## hexagonal TaB<sub>2</sub>(0001) on tetragonal Pb<sub>2</sub>ZrTiO<sub>6</sub>(100) [perovskite (110)]
r2SCAN+rVV10 results
interface dipole: 1.87 eV

## orthorhombic FeSe<sub>2</sub>(001) covered by rhombohedral CrBr<sub>3</sub>(0001)
r2SCAN+rVV10 with HSE06 band edges results
valence offset (film less substrate): -1.69 eV
conduction offset (film less substrate): -0.25 eV

## O9 P2 Sr2 Ti1 (Cc), titanium on the strontium site (Ti<sub>Sr</sub>), position 4a, x/a = 0, y/b = 0.38, z/c = 0.5
DD-RSH-CAM results
remark: further charges may be stable
transition level above valence band (+2/+1): 2.79 eV
transition level below conduction band (+2/+1): 3.76 eV
transition level below conduction band (+1/0): 1.39 eV

## Co<sub>3</sub>Sc deposited on SiO<sub>2</sub>
r2SCAN meta-GGA results
remark: a learned potential made the glass
unrelaxed work of separation: 1.993 J/m²

## Ir1 Ni1 Te4 (P2/m)
r2SCAN+rVV10 results
field gradient Vzz (Ir): 9.08 ×10²¹ V/m²
field gradient's asymmetry (Ir): 0.60

## At2 Cl4 Cs2 Pd1 (I4/mmm)
r2SCAN shifted to the HSE06 gap with spin–orbit coupling results
direct absorption at 589 nm: 29 per μm

## rhombohedral LaAlO3 (R-3c), vacancy of O next to a vacancy of O
PBE0 results
transition level above valence band (+4/+2): 3.78 eV
transition level above valence band (+2/+1): 4.04 eV
transition level above valence band (+1/0): 4.33 eV

## B4 Ba1 O7 (Pnma), positive charge carriers (holes)
HSE06 with spin–orbit coupling results
highest power factor over relaxation time (600 K): 18 ×10¹⁰ W/(m K² s)
highest power factor over relaxation time (900 K): 20 ×10¹⁰ W/(m K² s)

## hexagonal AgCoO<sub>2</sub>(0001) on monoclinic ScAl<sub>3</sub>N<sub>4</sub>(010) [wurtzite (11-20)]
r2SCAN+rVV10 results
interface dipole: 1.89 eV

## Na2HPO4·H2O (P-1), at 300 K
r2SCAN meta-GGA results
heat capacity weighted anharmonic linewidth percent of frequency: 4.6

## Ba8Pt3S (R-3m)
r2SCAN+rVV10 results
resistivity times mean free path along worst axis: 45.4 ×10⁻¹⁶ Ω m²
spin polarisation of current: -5 %

## Mg2V2O7 (P-1), Mg vacancy, site 2i at 0.01 0.29 0.08, in the growth that favours it most
r2SCAN with HSE06 band edges results
formation energy with Fermi level at valence band top (charge +2): 0.35 eV
formation energy with Fermi level at valence band top (charge +1): 2.08 eV
formation energy with Fermi level at valence band top (charge 0): 3.83 eV
formation energy with Fermi level at valence band top (charge -2): 7.43 eV

## RbOsO4F (C2/m), 189Os Mössbauer spectrum
r2SCAN meta-GGA results
quadrupole coupling (Os): 6.42 mm/s
field gradient Vzz (Os): 9.01 ×10²¹ V/m²
field gradient's asymmetry (Os): 0.39

## Ca2RhO4 (Pbam)
r2SCAN meta-GGA results
Curie temperature: 38 K
magnon bandwidth: 295 meV
spin wave stiffness: 32 meV Å²
exchange stiffness: 0.15 pJ/m

## LaPdAuSn (P-6m2), 197Au Mössbauer spectrum
r2SCAN meta-GGA results
quadrupole splitting (Au): -0.83 mm/s
field gradient Vzz (Au): -7.85 ×10²¹ V/m²
field gradient's asymmetry (Au): 0.00

## Y2Ni16Al (R3m)
r2SCAN with spin–orbit coupling results
magnetic anisotropy constant: 0.57 MJ/m³
magnetic anisotropy energy: 0.052 meV per magnetic atom
magnetic anisotropy field: 4.5 T
magnetic hardness parameter: 2.66
bound on the energy product: 20 kJ/m³

## In1 Ir2 Rh1 Sn2 Y3 (Amm2)
r2SCAN meta-GGA results
field gradient Vzz (Ir): 38.1 ×10²¹ V/m²
field gradient's asymmetry (Ir): 0.25
quadrupole coupling size (Ir): 751 MHz
highest NQR line (Ir): 379 MHz

## Au1 Ge3 V12 (Pmmm)
r2SCAN meta-GGA results
field gradient Vzz (Au): -3.66 ×10²¹ V/m²
field gradient's asymmetry (Au): 0.43
quadrupole coupling size (Au): 48.4 MHz
highest NQR line (Au): 24.9 MHz

## Au2 Cl2 Cs6 O1 (C2/m), Au-197 Moessbauer spectrometry
r2SCAN+rVV10 results
quadrupole splitting (Au): -0.28 mm/s
field gradient Vzz (Au): -2.50 ×10²¹ V/m²
field gradient's asymmetry (Au): 0.64

## La1 O4 Sb1 (P2<sub>1</sub>/c), tungsten at the antimony position (W<sub>Sb</sub>)
r2SCAN with HSE06 band edges results
remark: further charges may be stable
transition level above valence band (+1/-1): 3.96 eV
transition level below conduction band (+1/-1): 1.00 eV

## ScAuP2 (P4/nmm), 197Au Mössbauer spectrum
r2SCAN meta-GGA results
quadrupole splitting (Au): 1.43 mm/s
field gradient Vzz (Au): 13.5 ×10²¹ V/m²
field gradient's asymmetry (Au): 0.00

## Pm-3m CsPbCl3(110) on F-43m CdS(110)
r2SCAN+rVV10 with HSE06 band edges results
remark: this method missed its lab check
conduction offset (film less substrate): -0.16 eV

## Zr4PtGa (P4/mcc)
r2SCAN meta-GGA results
energy of formation: -0.66 eV/atom

## NaYb2OsO6 (Pmn21)
r2SCAN meta-GGA results
quadrupole coupling size (Os): 156 MHz
highest NQR line (Os): 77.9 MHz